DFT results

r2SCAN+rVV10 predicts that amorphous Si60Ba40 oxide (remark: a learned potential made the glass) has a mass density of 3.92 g cm⁻³.